Within r2SCAN+rVV10, CdZn3Se4 in I-42m is found to have a density of 5.44 g/cm3, an E_hull (compound itself excluded from the hull) of 7 meV per atom and a cohesive energy of 2.93 eV/atom.
LaCu3Cr4O12 (lanthanum copper chromium oxide) in Im-3, #204 was studied in DFT-r2SCAN, where its shear modulus equals 126 GPa and its Young's modulus of elasticity equals 319 GPa.
intermetallic MoCr2MnAl2 in P4mm, #99 was studied in DFT-r2SCAN, where its heat of formation equals -0.12 eV/atom.
Within DFT-r2SCAN, Ti8CN3(010) surface in Cmmm, #65 (remark: on (010), with the saddle 0.85 eV below the gas) is found to have a dissociative adsorption barrier of gas-phase NH3 (r2SCAN) of 0.00 eV.
ThCr2Si2C(113) surface in P4/mmm, #123 (spin polarization neglected) was studied in DFT (LDA), where its γ_surf equals 2.29 J/m2.
PbIn8Ga16Al6SiO48 in C2, #5 (spin polarization neglected) was studied in r2SCANh, where its density equals 5.96 g/cm3.
intermetallic MgAg12Zn6 in R-3, #148 was studied in DFT-r2SCAN, where its K0 equals 101 GPa.
intermetallic ScPd2Au(001) surface in Pmmn, #59 was studied in r2SCAN+rVV10, where its vacuum work function equals 4.79 eV.
Tl3ScSe3 in P21/m was studied in DFT-HSE06, where its calculated direct gap Eg^dir equals 1.83 eV and its calculated band-gap energy (incl. SOC) equals 0.94 eV.
Within r2SCAN+U ΔSCF, scaled to measurement, Y4Zr3O12 (yttrium zirconium oxide) in P-1, #2 is found to have an estimated position of the lowest-energy 4f–5d absorption of trivalent cerium of 2.86 eV.
intermetallic LaCuSn in P63/mmc, #194 was studied in DFT (LDA), where its cell volume per atom equals 23.4 Å3/atom.
Within DFT-r2SCAN, CoAl2F9 (cobalt aluminum fluoride) in P-3m1, #164 is found to have a density of 3.18 g/cm3, an E_hull (compound itself excluded from the hull) of 39 meV per atom and a cohesive energy of 4.91 eV/atom.